Computed values

1. isolated (110)-oriented ZnO slab with 10 cation planes, cut from the F-43m zinc blende structure, indexing cell 4.5 × 4.5 × 4.5 Å, surface cell 2×2, HF coverage per face: 3 per 58 Å²: LDA on r2SCAN+rVV10 geometries (remark: not checked against measurements; sensitive to the arrangement of H) size of the vacuum-level shift from one face to the other 0.00 eV
2. amorphous In-Zn-O with In:Zn = 5:1, In atom (bonded to 6 O; 3.49 Å from the defect) at an O vacancy (charge 0; the missing O was bonded to 3 In and 1 Zn; nearest metals In at 2.0 Å, In at 2.2 Å, In at 2.5 Å, Zn at 3.3 Å and In at 3.5 Å): LAK on r2SCAN geometries (remark: such values missed their lab check, which had only other elements; a learned potential made the glass; it may ionize in a larger cell) C_Q(¹¹⁵In) 284 MHz
3. non-crystalline In–Ga–Zn oxide with [In]:[Ga]:[Zn] = 1:1:2, O atom (bonded to 1 In and 3 Zn; 2.81 Å from the defect) at an O vacancy with one H 4.8 Å away (charge -1; as H on metal; the missing O was bonded to 1 In and 2 Zn; the metals nearest to the vacant site are In at 1.4 Å, Zn at 2.0 Å, Zn at 2.5 Å, Zn at 3.1 Å and Zn at 3.3 Å): HSE06 on r2SCAN geometries (remark: such values missed their lab check; a learned potential made the glass; metals trap two of the electrons, and in HSE06 such forms are almost never as stable as charge +1; the sign means little, as η is near 1) ¹⁷O C_Q 1.78 MHz
4. alpha-quartz silicon(IV) oxide (P3_221), F–Hf defect pair (FO–HfSi), net spin moment: 0 μB for charge +1, 1 μB for charge 0, metastable defect configuration for charge +1: HSE06 (remark: it has rearranged away from the named sites; one charge is never the lowest (negative U); the carrier changes its orbital on the way; one vibration describes it poorly; such barriers missed their lab check, and real ones can be far lower) classical barrier for hole capture at charge state 0 (configuration-coordinate diagram) 0.57 eV
5. cubic diamond (carbon), substitutional Rh (RhC), total spin moment of 0 μB in the +1 charge state and 1 μB in the 0 charge state: HSE06 (remark: such values missed their lab check) emission FWHM at 0 K for electron capture in charge state +1 0.23 eV, luminescence band width at 0 K for capture of a hole by the defect with charge 0 0.25 eV
6. Dy2O3 (Ia-3), Cu on Dy's site, on the 8a site with 6 O neighbours at a mean 2.28 Å: DD-RSH-CAM (remark: less sure for a partly filled d or f shell; the host's gap may be too wide; this method missed its lab check) (+/0) charge transition level above the VBM 1.71 eV, (+/0) charge transition level below the CBM 5.01 eV, (0/−) charge transition level above the VBM 2.10 eV, (0/−) charge transition level below the CBM 4.62 eV, (−/2−) charge transition level above the VBM 5.65 eV, (−/2−) charge transition level below the CBM 1.07 eV
7. isolated neutral La–Re diatomic system, sign convention: + for a positive Re end, state: lowest found: scalar-relativistic r2SCAN dipole moment with the atoms 0.4 Å apart -3.51 D, dipole moment with the atoms 0.45 Å apart -4.86 D, dipole moment with the atoms 0.5 Å apart -2.85 D, dipole moment with the atoms 0.6 Å apart -0.72 D, dipole moment with the atoms 0.7 Å apart -5.90 D, dipole moment with the atoms 0.8 Å apart -3.39 D
8. hafnium dioxide (HfO2) (Pca2_1), Al–Ti defect pair (AlHf–TiHf), charge 0, spin 1/2, about C1 symmetry, nucleus: Hf with 7 O at 2.06 to 2.32 Å, 3.54 Å from the atom with the most spin: DD-PBE0 on HSE06 geometries (remark: a lower, rearranged state exists; the electron may be partly the host's own; the isotropic part lacks core polarization) A_iso(¹⁷⁷Hf) -4.41 MHz, dipolar ¹⁷⁷Hf hyperfine coupling constant T (A∥ = a_iso + 2T) 0.30 MHz
9. thermal ALD of TiSi on Si-terminated TiSi(210) (axes b < c < a) from Ti(N(CH3)2)3Cp, then Si2Cl6, then H2, doses: 10 Pa for 2 s then 100 Pa for 10 s then 100 Pa for 10 s, with 5 s purges: a mean-field microkinetic model on rev-vdW-DF2 (worse than guessing on published processes) (remark: this model missed its lab check; the model has no sink for the precursor's carbon, so any that stays limits growth; some by-products' volatility is assumed; no growth of TiSi, with solid TiN favoured; that may be false, as this functional puts deposition too far uphill; not yet steady) net growth per cycle of silicon at a deposition temperature of 300 °C 0.045 atoms/nm², net growth per cycle of titanium at a deposition temperature of 300 °C 0.022 atoms/nm²
10. orthorhombic (Pca2_1) HfO2(111) ferroelectric capacitor with Ru(0001) electrodes at zero bias, 6 cation planes thick, hcp Ru strained to fit the film, abrupt single-domain model, polarization counted from cubic fluorite, with 1/2 O added and 1/2 H added for each outermost cation at its top interface, polarized toward the top interface: PBEsol with a finer k-mesh on r2SCAN+rVV10 geometries (remark: not checked against measurements; includes any change in the interface's reconstruction) interface hydroxylation energy vs. O2 and H2 at 0 K, without corrections -3.09 eV per OH added
11. the reaction CH3N(CH3)CH2CH2N* → CH3N(CH2)CH2CH2N* + H* on Co/Si-terminated CoSi2(110): rev-vdW-DF2 (remark: this method missed its lab check) barrier height from the adsorbed reactant to the transition state 1.01 eV
12. antipolar orthorhombic (Pbca) ZrO2 with Ga on 12.5% of the cation sites and compensating vacancies on 3.12% of the O sites, clamped to the polar phase's (111) plane at +2% biaxial strain, in its own lowest orientation, one quasi-random Zr28Ga4O62 cell: r2SCAN+rVV10 average AIM (Bader) charge of Ga 1.99 e, average AIM (Bader) charge of Zr 2.68 e, average AIM (Bader) charge of O -1.34 e
13. cleavage of NH2* into NH* + H* on a D0₂₃ ZrAl3(110) slab terminated by Al: r2SCAN+rVV10//rev-vdW-DF2 (remark: the same calculation in rev-vdW-DF2 missed its lab check) barrier height from the adsorbed reactant to the transition state 1.49 eV
14. amorphous SiOCN containing 11 atomic percent hydrogen (modeled as Si40O40N18C10H14), reaction Si-N + CH3OH → Si-OCH3 + H-N of one molecule with one Si-N bond, one representative scissile bond of 1.74 Å making angles of 107° and 124° at N, first shells: 2 O and 2 N around the attacked Si, 3 Si around the leaving N: rev-vdW-DF2 on r2SCAN+rVV10 geometries (remark: the same calculation in r2SCAN+rVV10 missed its lab check on reaction energies; the glass is a bond-switching model) reaction energy ΔE referenced to the isolated molecule and the bare glass, negative if favorable 1.15 eV
15. loss of one H atom from adsorbed CHOH to the Ir(100) surface, leaving COH* and H*: harmonic transition-state theory on r2SCAN+rVV10//rev-vdW-DF2 (remark: the same calculation in rev-vdW-DF2 missed its lab check on barriers) log10(k_f/s⁻¹) at 200 °C 8.5, log10(k_f/s⁻¹) at 300 °C 9.3, log10(k_f/s⁻¹) at 400 °C 9.9, 300 °C reverse rate constant per site at unit coverages, log10(k/s⁻¹) 1.3
16. aqueous-phase complex formation equilibrium [V(H2O)6]³⁺ + C2H3O2⁻ ⇄ [V(C2H4O2)(OH)(H2O)4]²⁺ + H2O, ligand, in any protonation state: acetate: r2SCAN-D4/SMD//B3LYP-D4 with no outer waters (remark: the same calculation in ωB97M-V/SMD missed its lab check; the method's mean absolute error on like measurements is 10.1 log units) log10 of the stability constant at 25 °C 17.2
17. second intermediate (Int2) for HF2⁻ attack on Zr(OH)3-OZr(OH)3 (a cluster representing ZrO2) leading to Zr–O bond rupture in water, 6 further explicit waters, etchant at 1 mol/L, a path on which the metal first binds the new group; at this point: with the bond whole and a new group other than water on the metal: ωB97M-V/SMD//B3LYP-D4 bond order (Wiberg) of the Zr–O linkage to the departing fragment 0.42, central Zr atomic charge (IAO) 1.77 e, leaving-oxygen IAO charge -0.81 e
18. OH(ads) on Mo(321) precovered with cyclopentadienyl (Cp) groups at 2.4 per nm², periodic surface cell of 1.67 square nanometres: r2SCAN+rVV10//rev-vdW-DF2 (remark: the same calculation in rev-vdW-DF2 missed its lab check on clean surfaces; the layer rearranges into a lower form than its reference; the clean surface's cell may differ in width) change in E_ads with respect to the pristine surface (positive = less strongly bound) 0.20 eV
19. Si2N2O (Cmc21), B on Si's site next to O on N's site, charge +1, spin 1/2, about C1 symmetry, nucleus: B with 1 O at 1.35 Å and 2 N at 1.44 to 1.55 Å, part of the defect, 1.55 Å from the atom with the most spin: HSE06 boron-11 quadrupole coupling constant (QCC) 3.47 MHz, EFG asymmetry parameter η 0.51, spin-up minus spin-down electron count in the atom's Voronoi cell -0.011 electrons, spin-up minus spin-down s occupation in the atom's PAW sphere -0.005 electrons, p contribution to the site's PAW-sphere spin magnetisation -0.014 electrons
20. trimolybdenum silicide (Mo3Si) (Pm-3n), diffusion of interstitial He, helium pressure of 1 bar, dilute limit assumed, ignoring compound formation: PBEsol + harmonic transition-state theory on rescaled r2SCAN geometries and vibrations (remark: not checked against measurements) log₁₀[Φ/(atoms m⁻¹ s⁻¹)] at 100 °C -60.9, log₁₀[Φ/(atoms m⁻¹ s⁻¹)] at 400 °C -26.6, log₁₀[Φ/(atoms m⁻¹ s⁻¹)] at 800 °C -10.7
21. dissociation of adsorbed SiF3N(CH3)2 into adsorbed N(CH3)2 and SiF3 on Si/Ti-terminated C54-TiSi2(131) (axis setting a < b < c): optB88-vdW//rev-vdW-DF2 (remark: the same calculation in rev-vdW-DF2 missed its lab check; DFT didn't follow the whole path) barrier height from the adsorbed reactant to the transition state 0.26 eV, transition-state energy relative to the gas-phase reactant -0.94 eV
22. non-crystalline In–Ga–Zn oxide with [In]:[Ga]:[Zn] = 1:3:6, Ga atom (bonded to 4 O; 3.96 Å from the defect) at an O vacancy with one H 4.2 Å away (charge -1; as H on metal; the missing O was bonded to 1 Ga and 3 Zn; the metals nearest to the vacant site are Zn at 1.4 Å, Zn at 1.4 Å, Zn at 1.6 Å, Zn at 3.4 Å and Zn at 3.4 Å): r²SCAN (remark: such values missed their lab check; a learned potential made the glass; metals trap two of the electrons, and in HSE06 such forms are almost never as stable as charge +1) quadrupole interaction constant C_Q of the ⁷¹Ga nucleus -21.0 MHz, EFG asymmetry parameter η 0.39
23. diffusion of the interstitial H along the coherent interface of C54 TiSi2(001) with O-terminated α-quartz SiO2(0001), 1:1 surface cell match, 0.1° rotation, SiO2 strained by -2.9% and -3.4%, a < b < c setting: r²SCAN (remark: this method missed its lab check; an idealized interface) migration barrier along [110] 0.76 eV, E_a for in-plane migration perpendicular to [110] 0.76 eV, lowest activation energy for migration along the boundary minus that in the bulk 0.37 eV, migration barrier in the easiest direction minus the bulk's, plus the segregation energy -0.21 eV
24. free-standing brookite TiO2 nanosheet with (010) faces and 6 cation layers, hkl in the 9.2 × 5.4 × 5.1 Å cell setting, 2 HF/47 Å² adsorbed on each face: r2SCAN+rVV10 (remark: not checked against measurements; sensitive to the arrangement of H) size of the vacuum-level shift from one face to the other 0.39 eV, ionization potential change ΔI compared with the bare slab (bulk valence band top to vacuum level, both faces averaged) 0.63 eV
25. non-crystalline In–Ga–Zn oxide with [In]:[Ga]:[Zn] = 1:3:2, Ga atom (bonded to 5 O; to 4 O without the defect; 3.92 Å from the defect) at an O vacancy with one H 2.1 Å away (charge -1; as H on metal; the missing O was bonded to 1 In, 1 Ga and 1 Zn; the metals nearest to the vacant site are Zn at 1.5 Å, Ga at 1.6 Å, In at 2.4 Å, Ga at 3.1 Å and Zn at 3.3 Å): r²SCAN (remark: not checked against measurements; a learned potential made the glass; the structure isn't a minimum in HSE06; metals trap two of the electrons, and in HSE06 such forms are almost never as stable as charge +1; without the cell's charged background, about 0.2 eV higher per unit of positive charge; with the core hole its sign may differ) initial-state Ga 1s binding energy relative to the average for gallium in the defect-free film -0.31 eV, change in the atom's initial-state Ga 1s binding energy on introducing the defect -0.25 eV
26. ZnInGaO4 (R3m), Co on Zn's site, ordered model, charge +1, 4 unpaired electrons, no free-carrier scattering, 1e20 defects/cm³, averaged over directions: HSE06 (partly with r2SCAN force constants) + T-matrix and Boltzmann transport (remark: the same calculation in r2SCAN missed its lab check on dopants that give free carriers; the defect's scattering is probably a little low; leaves out scattering by the defect's spin or reorientation; the change in the bonds probably reaches beyond the atoms calculated; the real, disordered material conducts heat much less well; probably a little high, from the phonon mesh) reduction in lattice thermal conductivity at 300 K 9.0 %, increase in thermal resistivity at 300 K 4.0 m K/kW
27. the aqueous equilibrium [B(C3H3O4)(OH)2(H2O)] ⇌ [B(C3H2O4)(OH)2]⁻ + H2O + H⁺, ligand, in any protonation state: malonate: PBE0-D3(BJ)/SMD//B3LYP-D4 with 12 explicit outer waters (remark: the same calculation in ωB97M-V/SMD missed its lab check; the method's mean absolute error on like measurements is 2.2 log units) pK_a at 25 °C -3.7
28. an extra N atom in amorphous Mo2C, in one cell, at the highest saddle of the easiest endless path, with nearby atoms Mo 1.92, Mo 1.99, Mo 2.08, Mo 2.15 Å away, without zero-point energy: r²SCAN (remark: not checked against measurements; a cell of the glass isn't fully settled; the settled glass's own saddles weren't calculated, which makes the barrier unsure; for H in metallic glasses such barriers are mostly above the measured ones; a learned potential made the glass) per-atom permeation barrier relative to gaseous N2 1.24 eV, diffusion barrier 2.72 eV
29. SiO2 on 4H-SiC(11-20), C atom (bonded to 1 C at 1.56 Å and 3 Si at 1.92 to 1.95 Å; 1.7 Å from the defect's centre; 2.4 Å into the 4H-SiC from the interface) at a Si vacancy (charge +1; spin moment 1 μB; 3.8 Å into the 4H-SiC from the interface) in a stack: HSE06 (remark: one small model of the interface; atoms move off their sites) ground-state intrinsic atomic orbital (IAO) charge on the carbon atom -0.78 e
30. initially clean rutile GeO2(110) with 3.7 O atoms per nm² each replaced by 2 Cl atoms, in-plane supercell area: 1.07 nm2: r2SCAN+rVV10 (remark: from a provisional projection; sensitive to the slab's thickness) mean ICOHP per Cl-Ge bond, added Cl with 2 Ge neighbors -4.38 eV, mean ICOBI per Cl–Ge bond, added Cl with 2 Ge neighbours 0.52
31. gas-phase dissociation ZrCl(NMe2)⁺ → ZrCl + NMe2⁺ (rearranged): ωB97M-V//ωB97X-D3(BJ) (remark: not checked against measurements; a ground state's spin is unsure) ΔE_diss(0 K) 3.59 eV
32. InP (P63mc), wurtzite structure, in tension along [2-1-10], other stresses relaxed: r²SCAN (remark: this method missed its lab check) ideal tensile strength (ITS, first local maximum in true stress) 11.3 GPa, ideal strength to Young's modulus ratio 0.122